At the r²SCAN level, an In atom (with a share of the trapped electrons; neighbours O at 2.13, 2.14 and 2.15 Å; nearest metal Ga at 2.64 Å; 2.62 Å from the defect) at interstitial H (charge -1; as a hydroxyl; nearest metals Zn at 2.5 Å, Ga at 2.5 Å, In at 2.6 Å, In at 2.7 Å and Zn at 3.0 Å) in InGaZnO4 (amorphous, low density, 5.24 g/cm³) (remark: such values missed their lab check, which had only other elements; a learned potential made the glass; metals trap two of the electrons, and in HSE06 such forms are almost never as stable as charge +1; includes a lasting rearrangement of the glass; the sign means little, as η is near 1) shows a quadrupole coupling C_Q of ¹¹⁵In of 253 MHz and a field-gradient asymmetry η of 0.95.
At the RPBE level, interstitial F at the metastable form of the coincidence interface of C54 TiSi2(001) with N-terminated wurtzite AlN(000-1) (one solute per 0.79 nm² of interface, 4:9 surface-cell match, rotation angle 0.1°, AlN under 2.5% and 1.9% in-plane strain, a shortest, c longest) (remark: not checked against measurements; an idealized interface, with no sites tried inside the AlN; the clean interface may be only metastable) shows a segregation energy from an interstitial site in bulk TiSi2 (negative if bound) (most stable site) of -3.69 eV.
At the scalar-relativistic r2SCAN level, a two-atom system of uncharged N and Ne in free space (b = 0 trajectory on the lowest electronic state found, as a function of relative translational energy) (remark: not checked against measurements) shows a distance of closest approach (at 1 eV) of 1.857 Å, a distance of closest approach (at 3 eV) of 1.575 Å, a distance of closest approach (at 10 eV) of 1.106 Å, a distance of closest approach (at 30 eV) of 0.837 Å, a distance of closest approach (at 100 eV) of 0.612 Å and a distance of closest approach (at 300 eV) of 0.436 Å.
According to CCSD(T)//ωB97X-D3(BJ), gaseous RhF2 (name: rhodium difluoride) (remark: not checked against measurements) has a vertical ionization energy of 11.04 eV, an adiabatic ionization energy of 10.82 eV, a vertical electron affinity of 2.54 eV, an adiabatic electron affinity of 2.66 eV and an anion vertical detachment energy of 2.89 eV.
At the transition-state theory on r2SCAN+rVV10 (no better than guessing on published processes) level, the initial uptake of SiH2Cl2 with no inhibitor on H-Ge(100) (2×1, singly terminated dimer atoms) relative to a-Al2O3 at a surface OH coverage of 7.2 nm⁻² (partial pressure of the precursor: 10 Pa) (remark: this method missed its lab check on sticking probabilities; first steps on ideal surfaces, not a film's selectivity; one patch of a glass that a learned potential made; the limits are for a further step that takes 1 s or no time; the slab has a lower form; this approach missed its lab check on selectivity; uptake on Al2O3 may be too high) shows a lower limit of log10 of the uptake rate on H-terminated Ge over that on Al2O3 (400 °C) of -14.0, a lower limit of log10 of the uptake rate on H-terminated Ge over that on Al2O3 (500 °C) of -12.5, a lower limit of log10 of the uptake rate on H-terminated Ge over that on Al2O3 (600 °C) of -11.2, a upper limit of log10 of the uptake rate on H-terminated Ge over that on Al2O3 (400 °C) of -12.0, a upper limit of log10 of the uptake rate on H-terminated Ge over that on Al2O3 (500 °C) of -10.7 and a upper limit of log10 of the uptake rate on H-terminated Ge over that on Al2O3 (600 °C) of -9.6.
At the r2SCAN+rVV10 level, the reaction HfCp(OMe)3 → C8H13HfO3* + H* (by C-H scission; HfCp(OMe)3 = (cyclopentadienyl)trimethoxohafnium) at a full inhibitor layer of aniline (bound by aniline → C6H6N* + ½ H2; 1.9 per nm²), less one molecule per cell, on clean (0001) surface of ruthenium (surface cell area 1.57 nm²) (remark: not checked against measurements) shows a transition-state energy (relative to the separated reactants) of -1.69 eV, an activation barrier (from the adsorbed state) of 0.25 eV, a shift of the transition-state energy by the inhibitor (inhibited less uninhibited surface, each at its best site) of 0.79 eV and a reaction energy (from the separated reactants to the adsorbed products) of -2.72 eV.
According to rev-vdW-DF2 on r2SCAN+rVV10 geometries, single nickel adatom on suspended monolayer MoSe2 (1H polytype) without defects (remark: the same calculation in r2SCAN+rVV10 missed its lab check) has a binding energy (at its deepest site, against the free atom, positive if bound) of 3.01 eV and an energy relative to the free atom (at the transition state for passing through) of -1.57 eV.
At the LDA level, polar orthorhombic Hf0.5Zr0.5O2 with Si substituting for 6.25% of the cations ((111)-oriented film at -1% epitaxial strain, biaxial, one Hf15Zr15Si2O64 special quasirandom structure, uniform switching through the Pbcm phase, oxygen ions passing through the cation planes) (remark: the same calculation in r2SCAN+rVV10 missed its lab check; real films switch at far lower fields) shows an intrinsic coercive field from the path's steepest slope (forward) of 19.0 MV/cm and an intrinsic coercive field from the path's steepest slope (backward) of 22.3 MV/cm.
At the rev-vdW-DF2 level, the reaction Mo((CH3)3CNH)((CH3)3CN)(NH2)* → Mo((CH3)3CN)(NH2)* + (CH3)3CNH* on Mo/N-terminated β-Mo2N(001) (remark: the program warned about an electronic state) shows a Mo-N distance in the transition state (breaking bond) of 3.08 Å, a magnitude of the transition state's imaginary frequency (rigid slab) of 93 cm-1, a net Bader charge on the adsorbate in the transition state of -0.99 e and a zero-point correction to the forward barrier of -0.06 eV.
At the harmonic transition-state theory on r2SCAN+rVV10//rev-vdW-DF2 level, the reaction Mo((CH3)3CN)2Cl2* + Zn(C2H5)* → Mo((CH3)3CN)2Cl* + Zn(C2H5)Cl* on Mo(110) (remark: the same calculation in rev-vdW-DF2 missed its lab check on barriers; the barrier may be far too high, as the path may not begin at the reactant's lowest pose; only an estimate, as no saddle converged; a reactant or product has no intact minimum) shows a log10 of the forward rate constant in s⁻¹ (200 °C, per site at unit coverages) of 6.3, a log10 of the forward rate constant in s⁻¹ (300 °C, per site at unit coverages) of 7.2 and a log10 of the forward rate constant in s⁻¹ (400 °C, per site at unit coverages) of 7.9.
At the ωB97X-D3(BJ) level, gaseous PtHMe3⁻ (doublet, anion of: hydridotrimethylplatinum) shows a zero-point energy of 3.069 eV.
At the CCSD(T)//ωB97X-D3(BJ) level, the gas-phase dissociative ionization e⁻ + SnH2Ph → SnHPh + H⁺ + 2 e⁻ (remark: not checked against measurements) shows a thermochemical threshold energy at 0 K of 15.49 eV.
At the LDA level, wurtzite GaN co-doped with Zn (6.25% of cation sites) and W (2.08% of cation sites) (unstressed, disorder represented by a single Ga44Zn3WN48 quasirandom cell) (remark: not checked against measurements) shows a static permittivity perpendicular to c (at fixed strain) of 10.31 and a static permittivity along c (at fixed strain) of 11.79.
According to ωB97X-D3(BJ), the reactant complex of the gas-phase reaction Al(CH3CH(CH3)O)(CH3)2 + Si(NH2)(OSiH3)3 → Al(NHSi(OSiH3)3)(CH3)2 + CH3CH(CH3)OH (singlet; second reactant: a molecular model of an amino group on oxide; surface modeled: silicon oxynitride) has a Al-O distance (bond that the reaction breaks) of 1.77 Å, a Al-O Mayer bond order (bond that the reaction breaks) of 0.84, a H-N distance (bond that the reaction breaks) of 1.02 Å, a H-N Mayer bond order (bond that the reaction breaks) of 0.88, a Al-N distance (bond that the reaction forms) of 2.04 Å and a Al-N Mayer bond order (bond that the reaction forms) of 0.56.
According to PBEsol + non-self-consistent spin-orbit coupling on rescaled r2SCAN geometries, a self-supporting film (orientation (110), thickness 0.7 nm) of Ta (Im-3m) (conduction along [001] at 300 K, 3 atomic planes thick) (remark: not checked against measurements) has a ballistic conductance per width of 16.3 G₀/nm, a ballistic conductance per cross-sectional area of 1.82 ×10¹⁵ S/m², a ratio to the bulk's ballistic conductance per area of 0.975 and a ratio to the bulk's conductivity (at the same constant relaxation time) of 0.902.
According to r2SCAN+rVV10, polar orthorhombic ZrO2 (space group 29) with cation-site Sm at 18.8% and compensating O vacancies on 4.69% of the O sublattice (unstressed, disorder represented by a single Zr26Sm6O61 quasirandom cell) (remark: the polar phase is strongly distorted) has a mean Born effective charge of Sm of 4.08 e, a mean Born effective charge of Zr of 5.31 e and a mean Born effective charge of O of -2.67 e.
At the LDA on r2SCAN+rVV10 geometries level, Al_Zr–V_O complex at the 180° (100) domain wall in orthorhombic Pca2_1 ZrO2 (wall conserving the tetragonal pattern and polar-layer registry, q = +1 complex involving a 3-coordinate O site, at (0, 0, 0) and (0.25, -0.25, 0.25) in the paraelectric parent cell, one per 51 Å² of wall) (remark: not checked against measurements; the defect partly reverses its neighbours; the wall slides freely from some places; the fixed cell favours places midway through a step; uncorrected for its images' field, which can attract the wall) shows a binding energy to the wall (positive if they attract) of 0.243 eV.
At the RPBE on r2SCAN+rVV10 geometries level, one Ti atom on a freestanding ML h-BN membrane with a single B-site vacancy (V_B) (remark: the same calculation in r2SCAN+rVV10 missed its lab check) shows a binding energy (at its deepest site, against the free atom, positive if bound) of 11.07 eV, an energy relative to the free atom (at the transition state for passing through) of -9.88 eV, an energy relative to an adatom on the pristine sheet (at its deepest site) of -10.70 eV and an energy relative to an adatom on the pristine sheet (at the transition state for passing through) of -9.51 eV.
According to HSE06 on r2SCAN geometries, an O atom (bonded to 1 In and 2 Ga at 1.85 to 2.18 Å) in amorphous In-Ga-O with In:Ga = 1:2 (defect-free quenched configuration #1) (remark: such values missed their lab check; a learned potential made the glass) has a quadrupole coupling C_Q of ¹⁷O of 5.19 MHz.
At the HSE06 + one-dimensional multiphonon theory level, a Lu atom occupying a Hf lattice site in o-HfO2 (Pca2_1) (total magnetic moment 2 μB for q = +1 and 1 μB for q = 0) (remark: the same atoms are lower as another defect; the carrier changes its orbital on the way; from an extrapolated curve; near or past the s-wave limit, so it only shows fast capture; such values missed their lab check badly, and real capture can be far faster) shows a direct multiphonon capture cross-section at 300 K (hole capture at charge 0) of 1.7e-15 cm², a direct multiphonon capture cross-section at 150 K (hole capture at charge 0) of 9.2e-16 cm², a direct multiphonon capture cross-section at 450 K (hole capture at charge 0) of 2.4e-15 cm², a direct multiphonon capture coefficient at 300 K (hole capture at charge 0) of 1.1e-08 cm³/s and an activation energy of the capture cross-section near 300 K (hole capture at charge 0) of 0.02 eV.
At the r2SCAN+rVV10//PBE0-D3(BJ) level, the gas-phase reaction CHF3 → CF2 + HF (remark: not checked against measurements) shows a reaction enthalpy at 298 K of 252.9 kJ/mol.
According to PBE0-D3(BJ)//ωB97X-D3(BJ), the gas-phase dissociation 4-MeOC6H4NH2 → C6H6NO (SMILES Nc1ccc([O])cc1) + CH3 (parent molecule: 4-methoxyaniline) (remark: not checked against measurements) has a bond dissociation energy at 0 K of 2.30 eV.
According to PBEsol on rescaled r2SCAN geometries, a neutral Al vacancy in Al3Sc (Pm-3m) (removed Al referred to the pure element) (remark: not checked against measurements) has a defect formation energy of 1.6 eV.
At the transition-state theory on r2SCAN+rVV10 level, the reaction Si-H + H2O → Si-OH + H2 of one molecule with one Si-H bond in amorphous Si52N56H16 (a model of Si-rich SiN:H at 13 at.% H concentration) (at one 1.49 Å bond picked for a low transition state and for a low product, with the attacked Si bonded to 2 H and 2 N, and the leaving H to 1 Si) (remark: not checked against measurements; the glass is a bond-switching model; may be several orders of magnitude too high; no tunnelling or back reaction) shows a log10 of the rate constant in s⁻¹ (once the molecule is beside the bond, 25 °C) of -8.8 and a log10 of the rate per bond in s⁻¹ (in equilibrium with the gas at 1 bar, 25 °C) of -9.0.
At the PBEsol on HSE06 geometries level, a Ge atom occupying a Si lattice site paired with a N vacancy in beta-Si3N4 (P6_3/m) (charge 0, spin 1/2, on the N site with 3 Si at a mean 1.73 Å, about Cs symmetry, nucleus: N with 3 Si at 1.72 to 1.73 Å, 1.72 Å from the atom with the most spin, mean of 2 alike) shows an isotropic ¹⁴N hyperfine coupling a of 12.1 MHz, an axial ¹⁴N hyperfine coupling b (A∥ = a + 2b) of 2.08 MHz, a quadrupole coupling eQVzz/h of ¹⁴N of -2.13 MHz and a net spin on the atom (in its Voronoi cell) of 0.043 electrons.
At the r2SCAN+rVV10 level, the etch step Cl2(g) → Cl (on a further Si) + Cl (on a further Si), with the surface's Si-Si parted (the first reaction of Cl2 near the C-Si back bond of (*Si)2CCl2; once the site has reacted with 1 Cl2; C in place of the reacting Si atom) on Si(100)-2×1 with the dangling bond of every dimer atom saturated by one Cl (cell area 1.18 nm²) (remark: includes the strain of a crowded layer) shows a change in the cell's outward dipole (at the transition state, from the surface before the step) of -0.05 e Å, a Hirshfeld charge of the reacting C atom (at the transition state) of -0.10 e and a change in the cell's outward dipole (with the products adsorbed, from the surface before the step) of 0.01 e Å.
At the HSE06 level, a Mn atom occupying an In lattice site in c-In2O3 (ground-state configuration in each charge state) (remark: the supercell may bias an open shell's anisotropy; not checked against measurements) shows a change in formation energy at a hydrostatic volume change of -1.5% (charge +1, Fermi level at the valence band top) of -175 meV, a change in formation energy at a hydrostatic volume change of +1.5% (charge +1, Fermi level at the valence band top) of 165 meV, a change in formation energy at -2% biaxial strain in the (001) plane in the most favourable orientation (charge +1, Fermi level at the valence band top) of -203 meV, a change in formation energy at +2% biaxial strain in the (001) plane in the most favourable orientation (charge +1, Fermi level at the valence band top) of 255 meV, a change in formation energy at -1% strain under uniaxial stress along [110] in the most favourable orientation (charge +1, Fermi level at the valence band top) of -51 meV and a change in formation energy at +1% strain under uniaxial stress along [110] in the most favourable orientation (charge +1, Fermi level at the valence band top) of 24 meV.
According to transition-state theory on ωB97M-V//r2SCAN+rVV10, MoO2Cl2 adsorbed on a full inhibitor layer of butyl(dimethylamino)dimethylsilane (bound by SiMe2(nBu)(NMe2) + H* → SiC6H15* + C2H7N; 2.1 per nm²) on amorphous SiO2 surface bearing 4.1 OH groups per nm² (surface cell area 1.45 nm²) (remark: not checked against measurements; one patch of a glass that a learned potential made; the slab has a lower form; with estimated vibrations) has a log10 of the rate constant of molecular desorption in s⁻¹ (250 °C) of 12.3.
According to r2SCAN on r2SCAN+rVV10 geometries, a vacancy of O at the head-to-tail 90° domain wall on (101) in tetragonal PbTiO3 (charge +2, defect at (0.5, 0.5, 0) of the non-polar parent's cell, one defect per 89 Å² of wall) (remark: not checked against measurements; the periodic cell distorts the wall's potential step; uncorrected for its images' field, which can attract the wall; a lower bound) has a highest overall climb for the wall to pass the defect (easier direction) of 0.217 eV and a highest overall climb for the wall to pass the defect (harder direction) of 0.483 eV.
At the B2GP-PLYP-D3(BJ)//ωB97X-D3(BJ) level, the reaction IrF3(NH2)(g) + e⁻ → IrF2(NH2)(g) + F⁻(g) (remark: not checked against measurements) shows a thermochemical threshold energy at 0 K of 0.07 eV.
According to ωB97M-V/C-PCM//B3LYP-D4, the aqueous oxidation of the Si-Si bond of Si(OH)3-SiH3 (a cluster model of silicon) by H2O2 with H3O⁺ (microsolvated by 3 additional waters, 1 M etchant with its components preassociated, oxidation via a stepwise route) (remark: this method missed its lab check) has a Gibbs energy of the reactant complex relative to the separated reactants (25 °C) of 8.9 kJ/mol, a Gibbs energy of the first transition state relative to the separated reactants (Si-O forms and 2 H transfers, 25 °C) of 66.4 kJ/mol, a Gibbs energy of the intermediate relative to the separated reactants (adduct, 25 °C) of 64.3 kJ/mol, a Gibbs energy of the second transition state relative to the separated reactants (Si-O forms, Si-Si breaks, O-O breaks and 2 H transfers, 25 °C) of 91.5 kJ/mol and a Gibbs energy of the product complex relative to the separated reactants (25 °C) of -551.2 kJ/mol.
At the r²SCAN level, an O atom (bonded to 1 In and 2 Ga; 2.96 Å from the defect) at interstitial H (charge -1; as H on metal; nearest metals In at 1.8 Å, Ga at 2.7 Å, In at 2.8 Å, Ga at 2.9 Å and Ga at 3.1 Å) in amorphous In-Ga-O with In:Ga = 1:1 (remark: such values missed their lab check; a learned potential made the glass; usually not the lowest form at this charge) shows a quadrupole coupling C_Q of ¹⁷O of 4.65 MHz and a field-gradient asymmetry η of 0.76.